DFT results

When a neutral Ga self-interstitial (Ga_i) in tetragonal barium gallium aluminum germanide (Ba2Ga3Al4Ge) in P-4m2, No. 115 (40-atom host supercell) is calculated with HSE06, the density of electronic states g(E) within roughly 0.4 eV on either side of the Fermi level is 0.240 states/eV per atom.
When triclinic hafnium titanium bismuth antimonide (Hf2Ti4BiSb) in P-1, No. 2 is calculated with rMS-RPBEl (remark: doubtful: it includes the strain energy of another functional's geometry), the formation energy per atom is -0.3 eV/atom.
We ran PBEsol on tetragonal magnesium lanthanum silver silicide (MgLaAgSi2) in I-4m2, No. 119 and found that its formation energy per atom is -0.5 eV/atom.
We ran PBEsol on tetragonal Nb-Au compound Nb3Au (110) in P4/mmm, No. 123 (d_slab = 4.8 Å) and found that its workfunction is 4.4 eV.
When rhombohedral In1 S2 Te1 (11-20) in R-3m, No. 166 (d_slab = 3.8 Å) is calculated with r²SCAN+D3(BJ)-ATM (remark: doubtful), the workfunction is 5.4 eV.
When monoclinic As1 Ga2 Sb1 in P2_1, No. 4 is calculated with PBEsol, the formation energy per atom is 0.0 eV/atom.
We ran PBEsol on the (010) facet of monoclinic strontium calcium oxide (SrCa5O6) in C2/m, No. 12 (d_slab = 5.1 Å) and found that its surface energy is 1.8 J/m^2.
When a neutral H interstitial (H_i) in monoclinic As1 Ga5 P2 Sb2 in C2, No. 5 (30-atom host supercell) is calculated with mBEEF, the calculated largest spacing between adjacent energy levels near the Fermi level is 0.576 eV and the calculated E_gap (HOMO-LUMO) is 0.000 eV.
We ran r²SCAN on neutral Pt on the Rh site (Pt_Rh) in tetragonal Rh-Pt compound Rh4Pt in I4/m, No. 87 (30-atom host supercell) and found that its density of electronic states g(E) within roughly 0.4 eV on either side of the Fermi level is 1.434 states/eV per atom.
We ran r²SCAN+D3(BJ) on a 2D form of monoclinic Mo1 Re1 S3 Te1 in Pm, No. 6 (1L) and found that its density of electronic states g(E) within roughly 0.2 eV on either side of the Fermi level is 0.623 states/eV per atom.
When triclinic lanthanum gold sulfide (La3AuS6) in P-1, No. 2 is calculated with HSE06, the formation energy per atom is -1.8 eV/atom.
We ran PBEsol on trigonal Cu-Al compound Cu2Al3 (11-20) in P-3m1, No. 164 (d_slab = 6.1 Å) (remark: doubtful) and found that its density of electronic states g(E) within roughly 0.2 eV on either side of the Fermi level is 0.250 states/eV per atom.